DFT results

Q: What does HSE give for Y replacing Zr next to Hf replacing Zr in monoclinic zirconia (charge +1, spin 1, about C1 symmetry, nucleus: Zr with 7 O at 2.09 to 2.18 Å, 2.18 Å from the atom with the most spin) (remark: the isotropic part lacks core polarization)?
A: The ⁹¹Zr dipolar hyperfine term T (A∥ = a_iso + 2T) is 0.22 MHz.

Q: What does DFT-LDA give for polar orthorhombic Hf0.5Zr0.5O2 (space group Pca2_1) with 6.25% of the cations replaced by Ca and 12.5% by Ta (unstressed, one Hf13Zr13Ta4Ca2O64 SQS, uniform polarization inversion, SA-type oxygen displacement across the cation planes, Pbcm structure on the path) (remark: the same calculation in r2SCAN+rVV10 missed its lab check; real films switch at far lower fields)?
A: The intrinsic Ec from the steepest slope of the path (forward) is 18.3 MV/cm and the intrinsic coercive field from the maximum slope of the switching path, backward is 20.7 MV/cm.

Q: What does harmonic transition-state theory on RPBE//rev-vdW-DF2 give for the reaction Cu(C2H5)* + H* → Cu* + C2H6* on Al/Cu-terminated η2-CuAl(001) (axes b < c < a)?
A: The log10 of the reverse rate coefficient in s⁻¹ per surface site at 300 °C, for unit coverages of the reacting species is 2.9.

Q: What does HISS give for a vacancy on the O sublattice next to F replacing O in alpha-alumina (spin magnetic moments of 0 and 1 μB in charge states +3 and +2, respectively, metastable in charge state +2) (remark: the pair isn't bound at some charges; such barriers missed their lab check, and real ones can be far lower)?
A: The non-radiative electron-capture barrier by Marcus theory, starting from charge state +3 is 1.41 eV, the hole capture barrier Eb (classical, CCD, initial charge state q = +2) is 0.96 eV and the Marcus-theory energy barrier to hole capture, initial charge +2 is 0.95 eV.

Task: estimate the r²SCAN on HSE06 geometries result for Mn replacing Ga next to Li replacing Ga in GaN (gallium nitride) (charge +1, spin 1/2, about Cs symmetry, nucleus: Ga with 4 N at 1.92 to 1.96 Å, 6.12 Å from the atom with the most spin, mean of 2 alike) (remark: the ground state is unsure; may not be the lowest state of this charge; may be spin-contaminated).
Answer: CQ(⁶⁹Ga) 14.5 MHz and Voronoi atomic spin population ρ 0.007 electrons

Q: What does PBEsol ΔSCF on r²SCAN geometries give for Ag on Cd's site in zinc-blende CdTe [F-43m] (charge -1, atom: Te with 1 Ag at 2.79 Å and 3 Cd at 2.80 Å, 2.8 Å from the defect) (remark: such values missed their lab check, which had only other elements)?
A: The Te 3d core-level shift (CLS) referenced to the ideal bulk crystal is -0.43 eV.

Q: What does LAK on r²SCAN geometries give for an O atom (bonded to 3 Ga at 1.88 to 1.90 Å) in amorphous gallium-zinc oxide (2:1 Ga:Zn) (quenched, defect-free, sample ID 4) (remark: such values missed their lab check; a learned potential made the glass)?
A: The ¹⁷O C_Q is 5.58 MHz.

Q: What does DFT-LDA give for Cd-substituted wurtzite ZnS (33.3% cation-site substitution) (stress-free, Zn32Cd16S48 SQS supercell, one configuration) (remark: not checked against measurements)?
A: The a lattice parameter is 3.847 Å and the c is 6.306 Å.

Q: What does r²SCAN + transition-state theory with a kT/h prefactor give for a Ge dangling-bond defect (three Si nearest neighbors) near the interface of SiO2 with (001)-oriented relaxed Si0.75Ge0.25 (0.5 Å into the Si0.75Ge0.25 from interface 2, total charge +1, reaction: Ge-H + H in a bond of the channel → bare Ge + H2) (remark: one path at one site in one model; may include a change elsewhere in the stack; the reactants have a lower arrangement; the same calculation in HSE06 missed its lab check)?
A: The log10(kf/s⁻¹) with zero-point energy correction at 125 °C is -3.4 and the log10(kf/s⁻¹) with zero-point energy correction at 400 °C is 3.5.

Q: What does r²SCAN+rVV10 give for the band of the Hf-Cl stretch of Cl bonded to Hf (mixed with the Cu-O stretch of O bonded to three Cu and Hf; one mode per cell) at the reacting site after the step HfCl4 → HfCl3* + Cl* on bare Cu2O(111) (1.2 nm² cell) (remark: not checked against measurements; another termination may be more stable; the product may have lower forms; less sure, as it couples to atoms that were held)?
A: The IR band intensity per simulation cell (electric field along the surface normal) is 51 km/mol.

Task: estimate the HSE06-D3(BJ)//r²SCAN+rVV10 with a ωB97M-V cluster correction result for the etch step (*Ge)2Ge(OH)2 + H2O(g) + NH3(g) → (*Ge)Ge(OH)3 + *GeH + NH3(g) (H2O breaking the Ge-Ge back bond, with NH3 as the proton's relay; once the site has reacted with 1 H2O) on Ge(111), with one H on each top Ge atom (1.25 nm² cell) (remark: not checked against measurements).
Answer: energy change on co-adsorbing the two unreacted molecules (negative means bound) -0.90 eV, E(separated products) − E(separated reactants) 0.14 eV, relative energy of the adsorbed product state (separated reactants = 0) -0.04 eV and energy required to desorb the volatile reaction product 0.18 eV

Task: estimate the B3LYP-D4/C-PCM result for the first transition state in the aqueous cleavage of the Si-O bond of SiF-O at a bridgehead of the cage Si(OSiH2O)3SiH (a cluster model of SiO2) by F⁻ (3 further explicit waters, etchant at 1 mol/L, associative path; at this point: Si-F forms).
Answer: Si–O distance to the leaving group 1.660 Å, abs(ν_imag) 142 cm^-1, length of the partially formed Si-F bond 2.368 Å and angle between the incoming and leaving groups at the reaction center 177 deg

Q: What does HSE06 on r²SCAN geometries give for an O atom (bonded to 3 In; 2.84 Å from the defect) at an O vacancy (charge 0; the missing O was bonded to 4 In; nearest metals In at 1.6 Å, In at 1.9 Å, In at 2.0 Å, In at 2.7 Å and In at 3.6 Å) in In-Ga-Zn oxide (amorphous, 4:1:1 metal atomic ratio) (remark: such values missed their lab check; a learned potential made the glass)?
A: The ¹⁷O C_Q is 4.48 MHz.

Q: What does HSE give for Pd replacing In in InAlP2 [P-4m2, #115] (remark: less sure for a partly filled d or f shell)?
A: The ε(+/0) − Ev is 0.31 eV, the donor ionization energy (+/0) is 1.96 eV, the acceptor ionization energy (0/-) is 0.87 eV, the Ec − ε(0/-) is 1.39 eV, the ε(-/2-) − Ev is 1.51 eV and the Ec − ε(-/2-) is 0.75 eV.

Task: estimate the r²SCAN+rVV10 result for a W atom (in ClW; bonded to Cl, and to 4 Ta of the surface) of reacted WCl5 (split into ClW (on Ta) and 4 × Cl (on Ta)) on bare Ta(110) (coverage 0.81 per nm²) (remark: other products may be lower).
Answer: bond distance R(W–Cl) 2.28 Å, minimum W–Ta bond distance to the substrate 2.52 Å, longest W–Ta bond length to the surface 2.72 Å and height h above the top non-H atom of the adsorbate-free slab 1.6 Å

Task: estimate the HISS result for H in an interstitial position next to S replacing O in low quartz (silica) (spin magnetic moments of 0 and 1 μB in charge states +1 and 0, respectively, metastable in charge state 0) (remark: one charge is never the lowest (negative U); this method missed its lab check).
Answer: ε(+/0) − Ev 6.59 eV and donor ionization energy (+/0) 2.38 eV

Task: estimate the dielectric-dependent r²SCAN hybrid on r²SCAN geometries result for Cu_In at the In core of the 30° Shockley partial dislocation in InP (indium phosphide) [F-43m, #216] (Burgers vector 1/6⟨112⟩, line along ⟨110⟩, glide plane (111), core structure: glide set, with its core atoms paired along the line, one defect per 16.7 Å of line) (remark: the same calculation in r2SCAN missed its lab check in Si).
Answer: defect–dislocation binding energy (>0 attractive), Fermi level 65% up the band gap, core charge 0, bulk charge -2 1.29 eV

Q: What does r²SCAN-D4//ωB97X-D3(BJ) give for the gas-phase conversion of TiH3Cl to TiH4 via protonolysis by H2 with release of HCl (remark: the same calculation in ωB97M-V missed its lab check on transition metals' reaction enthalpies)?
A: The ΔH_rxn at 298 K is 216.1 kJ/mol.

Q: What does r²SCAN give for F at the coincidence interface between Ru(0001) and β-Si3N4(0001) (1 solute per 1.58 nm², 25:3 surface unit cell match, twist angle 30°, Si3N4 strain 2.6% and 2.6%) (remark: not checked against measurements; an idealized interface, with no sites tried inside the Si3N4; the fracture surfaces are metastable)?
A: The fracture-surface segregation energy of a solute in Ru, from a bulk substitutional site to the Ru fracture surface, negative if bound is -5.03 eV.

Task: estimate the PBEsol + SOC + Landauer transport result for the bcc tungsten (001) junction containing 3.3 oxygen atoms per square nanometre at the interface (stacking from bottom to top, close-packed rows parallel) (remark: the same calculation in r2SCAN missed its lab check on sharp joins of pure metals; an idealized interface).
Answer: AR 0.671 fΩ m², mean reflection coefficient for electrons 35.5 % and Landauer–Büttiker conductance per unit area 0.5286 ×10¹⁵ S/m²

Q: What does ωB97M-V//ωB97X-D3(BJ) give for gaseous Ti(NMe2)3(SMe) (name: tris(dimethylamido)(methanethiolato)titanium)?
A: The ΔE_relax (cation, neutral geometry → cation geometry) is -0.58 eV.

Q: What does r²SCAN give for In2O3:Ti (Ia-3, [Ti] = 4.8×10²⁰ cm⁻³, 1.56% of In sites) (ordered neutral dopants, site CN = 6 (O neighbors), undoped-host lattice (r2SCAN), site sym. 2, w/o SOC) (remark: not checked against measurements; another form is close in energy, and other methods may prefer it)?
A: The Fermi energy measured from the bottom of the conduction band is 0.821 eV.

Task: estimate the RPBE result for S at the (20-21)[1-210] symmetric tilt grain boundary in hcp Ru (one solute atom per 0.72 nm²) (remark: only its sign in r2SCAN was checked against measurements).
Answer: Rice-Wang embrittlement energy per solute atom, signed negative for embrittlers and positive for cohesion enhancers, solute at its lowest-energy site on either fracture surface -3.39 eV

Task: estimate the PBEsol ΔSCF on r²SCAN+rVV10 geometries result for a surface Co atom (bonded to 9 Co, and to C of the adsorbate; level with the adsorbate-free surface's top heavy atom) beside intact adsorbed RuCp2 on adsorbate-free Co (0001) facet (surface concentration Γ = 1.19 nm⁻²) (remark: its lab check passed, but had no case like this; partly dissociated, with a bond stretched by over 18%; its calibration, in a metal, may not carry over; at best metastable, as a reacted form is lower; about the mean of a spin-split line).
Answer: Co 2p3/2 core-level binding energy relative to EF (calibrated against one experimental peak) 778.15 eV

Task: estimate the LAK on r²SCAN geometries result for an In atom (bonded to 6 O at 2.11 to 2.40 Å) in In-Ga-Zn oxide (amorphous, 2:3:1 metal atomic ratio) (quenched, defect-free, sample ID 8) (remark: such values missed their lab check, which had only other elements; a learned potential made the glass).
Answer: ¹¹⁵In NQCC (C_Q) 238 MHz

Q: What does rev-vdW-DF2 give for an ordered monolayer of the carboxylic acid C12H24O3 (R-COOH → RCOO* + H*, R = 11-hydroxyundecyl, H* on a surface anion) on unpassivated (10-10) face of wurtzite ZnO (surface density 2.98 molecules per nm², 1 in each cell) (remark: this kind of calculation missed its lab check; such tilts were far too large)?
A: The tilt angle of the tails relative to the surface normal is 59 deg.

Q: What does HSE06+D3(BJ) give for interstitial H near the interface of amorphous Al2O3 on SnO(001) (0.2 Å into SnO off interface 1, relaxed to 1 O bond(s) at charge +1 and to 1 Sn bond(s) at charge -1) (remark: one site in one model; this method missed its lab check)?
A: The disproportionation energy U_eff for 2 D^q → D^(q+1) + D^(q−1), q = 0 is -2.18 eV.

Task: estimate the optB88-vdW//rev-vdW-DF2 result for SiH3SiH2 adsorbed on Ni/Si-terminated NiSi(111) precovered with 1.3 iPr-amd per nm² (1.54 nm² cell, iPr-amd: N,N'-diisopropylacetamidinate) (remark: the same calculation in rev-vdW-DF2 missed its lab check on clean surfaces; the clean surface's cell may differ in width).
Answer: adsorption energy difference from the bare surface (positive if weaker) -0.13 eV

Task: estimate the GGA-PBEsol result for the band of the symmetric C-H stretch of CH2 bonded to C and N (one mode per cell) at the reacting site after the step Si-H* + Hf(NEtMe)4 → Si-Hf(NEtMe)3* + HNEtMe on (2×1)-reconstructed Si0.5Ge0.5(100) surface with each dimer atom capped by a single H (in-plane cell area of 1.2 nm²) (remark: one random arrangement of the alloy; the product may have lower forms).
Answer: harmonic vibrational wavenumber ν̃ 2833 cm^-1

Task: estimate the HISS result for Ge dangling bond with two Ge and one O back bonds near the Ge(001)/Al2O3 interface (0.9 Å into the Ge from interface 1, the upper (001) face of Ge against Al2O3, total charge -1, reaction: Ge-H + H in a bond of the channel → bare Ge + H2) (remark: one path at one site in one model; not checked against measurements).
Answer: energy of the transition state relative to the neutral dangling bond alone, H2 in the gas and an electron at the conduction edge of Ge 1.13 eV and energy of the final state relative to the neutral dangling bond alone, H2 in the gas and an electron at the conduction edge of Ge -0.54 eV

Q: What does r²SCAN give for m-HfO2 (space group P21/c) with substitutional Gd at 12.5% and Si at 6.25% of cation sites plus charge-compensating vacancies at 3.12% of O sites (stress-free, Hf26Gd4Si2O62 SQS supercell, one configuration) (remark: not checked against measurements; the polar phase is strongly distorted)?
A: The E − E_Pca2_1 is -14.5 meV per formula unit.

Q: What does optB86b-vdW on r²SCAN geometries give for Ta replacing Mo in Mo3Si (trimolybdenum silicide) [Pm-3n, #223] (remark: not checked against measurements)?
A: The dissolution energy of Ta with elemental bulk Ta and Mo as reference states is -0.20 eV.